Calculated properties

Σ51 (1 1 10)[1-10] symmetric tilt grain boundary in bcc Ta
functional: DFT (PBEsol)
remark: not checked against measurements
work of separation: 4.70 J/m²

the (111) twin boundary in monoclinic ZrO2
functional: HSE06 hybrid DFT
remark: not checked against measurements
work of separation: 1.49 J/m²

(-112) twin interface in beta-Ga2O3
functional: r2SCAN meta-GGA
remark: not checked against measurements
work of separation: 1.60 J/m²

D022 Al3Nb(112) / 7.3 Cl atoms per nm² / D022 Al3Nb(112) junction, listed from the bottom up, close-packed rows parallel, the two leads twinned
functional: DFT (PBEsol)
remark: the same calculation in r2SCAN missed its lab check; an idealized interface
work of separation (at the weakest cut): 0.39 J/m²

(433) twin grain boundary in C11b MoSi2
functional: r2SCAN meta-GGA
remark: not checked against measurements
work of separation: 3.08 J/m²

the Σ11 (332)[1-10] symmetric tilt grain boundary in CsCl-type RhAl
functional: RPBE
remark: not checked against measurements
work of separation: 2.64 J/m²

(20-25)[1-210] symmetric tilt grain boundary in hcp Os
functional: r2SCAN meta-GGA
remark: not checked against measurements; a lower structure may exist; the cut leaves faces that lie above the crystal's plain ones; may depend on the cell's size
work of separation: 6.21 J/m²

Σ37 (43-70) twin boundary in WC-type TaN
functional: DFT (PBEsol)
remark: not checked against measurements
work of separation: 4.68 J/m²

the (20-21)[1-210] symmetric tilt grain boundary in hcp Re
functional: RPBE
remark: not checked against measurements
work of separation: 5.10 J/m²

Σ3 asymmetric tilt grain boundary joining (22-1) and (001) planes about a [1-10] tilt axis in CsCl-type NiAl
functional: r2SCAN meta-GGA
remark: not checked against measurements
work of separation: 3.88 J/m²

the Σ5 (001) twist grain boundary in diamond-cubic Ge
functional: DFT (PBEsol)
remark: not checked against measurements
work of separation: 1.47 J/m²

(11-28)[1-100] symmetric tilt grain boundary in hcp Ru
functional: r2SCAN meta-GGA
remark: not checked against measurements
work of separation: 4.52 J/m²

fcc Cu Σ13(320)[001] STGB
functional: DFT (PBEsol)
remark: not checked against measurements
work of separation: 3.16 J/m²

(311) twin boundary in rutile TiO2
functional: HSE06 hybrid DFT
remark: not checked against measurements; may depend on the cell's size; the cut leaves faces that lie above the crystal's plain ones
work of separation: 1.53 J/m²

the Σ41 (338)[1-10] symmetric tilt grain boundary in bcc Nb
functional: RPBE
remark: not checked against measurements; may depend on the cell's size
work of separation: 3.56 J/m²

junction of two bcc Mo(110) electrodes separated by Cl at 7.1 atoms per nm², listed from the bottom up, close-packed rows parallel
functional: RPBE
remark: the same calculation in r2SCAN missed its lab check; an idealized interface
work of separation (at the weakest cut): 0.74 J/m²

(31-42)-twin boundary in WC-prototype MoP
functional: DFT (PBEsol)
remark: not checked against measurements
work of separation: 3.18 J/m²

Σ3 (110) twist grain boundary in CsCl-type RuAl
functional: RPBE
remark: not checked against measurements
work of separation: 3.54 J/m²

Σ37 (610)[001] symmetric tilt grain boundary in diamond-cubic Si
functional: HSE06 hybrid DFT
remark: not checked against measurements
work of separation: 2.39 J/m²

Σ9 (221)[1-10] symmetric tilt grain boundary in bcc W
functional: RPBE
remark: not checked against measurements
work of separation: 4.28 J/m²

Σ11 (113)[1-10] symmetric tilt grain boundary in diamond-cubic C
functional: DFT (PBEsol)
remark: not checked against measurements
work of separation: 8.38 J/m²

Σ9 (221)[1-10] STGB in fcc Rh
functional: DFT (PBEsol)
remark: not checked against measurements
work of separation: 4.14 J/m²

the Σ11 (113)[1-10] symmetric tilt grain boundary in rock-salt TiN
functional: RPBE
remark: not checked against measurements
work of separation: 2.03 J/m²

(4-21) symmetric tilt boundary in a Σ21 [11-2] bicrystal of fcc Ir
functional: r2SCAN meta-GGA
remark: not checked against measurements
work of separation: 4.66 J/m²